Within RPBE//r2SCAN+rVV10, the etch step (*Ge)(*GeH)2Ge• + CH2F2(g) → (*Ge)(*GeH)2GeF + CH2F(g) (the dangling bond taking F from CH2F2) on Ge(110), with one H on each top Ge atom (1.36 nm² cell) (remark: r2SCAN+rVV10 missed its lab check on barriers; semilocal DFT tends to lower or remove radicals' barriers) is found to have an intrinsic activation barrier (referenced to the adsorbed reactants) of 1.17 eV, an energy of the transition state with respect to the infinitely separated reactants of 1.24 eV, an activation energy of the reverse reaction starting from the adsorbed products of 0.71 eV and an overall energy barrier (largest increase from any state to a subsequent one, including desorption) of 1.24 eV.

Within HSE06-D3(BJ)//r2SCAN+rVV10 with a ωB97M-V cluster correction, the etch step (*O)2Si(OH)2 + H2O(g) → (*O)Si(OH)3 + *OH (H2O breaking the Si-O back bond, with a neighbouring group of the surface as the proton's relay; once the site has reacted with 1 H2O) on hydroxylated α-quartz SiO2(10-10) with 7.6 vicinal silanols nm⁻² (computational cell spanning 1.31 nm² in the surface plane) (remark: r2SCAN+rVV10 missed its lab check on barriers; a higher saddle may lie on the way) is found to have an intrinsic activation barrier (referenced to the adsorbed reactants) of 1.79 eV, an energy of the transition state with respect to the infinitely separated reactants of 1.20 eV and a reverse barrier of 1.14 eV.

Within r2SCAN+rVV10, the reaction B-N-H* + AlMe3 → B-N-AlMe2* + CH4 (next cycle's ligand exchange; following N-H* + BCl3 → N-BCl2* + HCl and then N-BCl2* + NH3 → N-BCl(NH2)* + HCl and then N-BCl(NH2)* + NH3 → N-B(NH2)2* + HCl; the grafted B is bonded to one NH of the surface) on β-phase Si3N4(0001) at coverages of 6.0 NH2 nm⁻² and 6.0 NH nm⁻² (calculated in a cell of 1.50 square nanometers) (remark: this method missed its lab check on barriers) is found to have a transition-state energy above the adsorbed reactants of 1.19 eV, a barrier height measured from the separated reactants of -0.29 eV and a reverse barrier height measured from the adsorbed product state of 1.78 eV.

The reaction SiH2Cl* → SiH2* + Cl* (decomposition of an adsorbed fragment; the group's Cl moves to a surface Si atom that is three or more bonds from its site, and its Si atom bonds to a surface Si atom that is two bonds from its site) at the two atoms of one dimer (Si-SiH2Cl and Ge-Cl) on otherwise bare Si(001)-(2×1) (cell cross-section 2.36 nm² parallel to the surface) was studied in rev-vdW-DF2//r2SCAN+rVV10 (remark: r2SCAN+rVV10 missed its lab check on barriers; a state with two lone dangling bonds may have a lower, spin-polarized form; the reference surface relaxed to a lower form), where its barrier height equals 0.49 eV and its reverse barrier equals 0.75 eV.

The etch step (*O)2(*SiCl)SiCl + Cl2(g) → (*O)2SiCl2 + *SiCl2 (Cl2 breaking the Si-Si dimer bond; O inserted in two of its back bonds) on (100) silicon with a 2×1 dimer reconstruction and every dimer atom singly Cl-terminated (computational cell spanning 1.18 nm² in the surface plane) was studied in HSE06-D3(BJ)//r2SCAN+rVV10 with a ωB97M-V cluster correction (remark: r2SCAN+rVV10 missed its lab check on barriers; a lower path may exist), where its intrinsic activation barrier (referenced to the adsorbed reactants) equals 1.21 eV, its energy of the transition state with respect to the infinitely separated reactants equals 1.04 eV, its reverse barrier equals 4.04 eV and its overall forward barrier (maximum energy rise between any two states in reaction order) equals 1.21 eV.

Within ωB97M-V//r2SCAN+rVV10, the reaction O-H* + InCl3 → O-InCl2* + HCl (first ligand exchange) on hydroxylated (111) surface of bixbyite-type In2O3, bearing 3.4 bridging OH groups per square nanometre (cell cross-section 1.78 nm² parallel to the surface) (remark: r2SCAN+rVV10 missed its lab check on barriers; a barrierless path may exist; a higher saddle may lie on the way; the saddle may be that of another motion) is found to have a transition-state energy relative to the adsorbed state of 1.79 eV, an ETS − E(separated reactants) of -0.95 eV and an overall energy barrier including desorption (largest rise from any state to a later one) of 2.26 eV.